{"compound": "hydroxylated monoclinic HfO2(-111) slab carrying 2.3 terminal OH groups, 2.3 bridging OH groups and 2.3 H2O molecules per square nanometer of surface", "system": "surface Hf atom (bonded to 6 O, and to O of the adsorbate; 1.9 Å below the adsorbate-free surface's top heavy atom) beside reacted acetic acid (split into C2H3O2 (on Hf) and H (on O)), coverage = 0.76/nm2", "method": "r2SCAN ΔSCF on r2SCAN+rVV10 geometries", "remark": "its lab check passed, but had no case like this; other products may be lower; less sure for a transition metal in a compound", "core-level Hf 4f7/2 binding-energy shift (relative to the substrate's own line) [eV]": 0.18, "initial-state part of the Hf 4f7/2 shift (relative to the substrate's own line) [eV]": 0.03, "final-state (screening) part of the Hf 4f7/2 shift (relative to the substrate's own line) [eV]": 0.15}
{"compound": "low-cristobalite SiO2 (101) facet terminated by single silanols at 4.9/nm²", "system": "Hf atom (in C8H21HfN2O2; bonded to O and 2 N, and to 2 O of the surface) of the adsorbed product of the step O-Hf(NEtMe)3* + glycol → O-Hf(NEtMe)2(OCH2CH2OH)* + HNEtMe (earlier: Hf(NEtMe)4 binds at O-H and loses NEtMe as HNEtMe), coverage = 0.61/nm2", "method": "PBEsol ΔSCF on r2SCAN+rVV10 geometries", "remark": "not checked against measurements; the product may have lower forms; less sure for a transition metal in a compound", "core-level Hf 4f7/2 binding-energy shift (relative to Hf bonded to 4 N in gaseous Hf(NEtMe)4) [eV]": 1.20}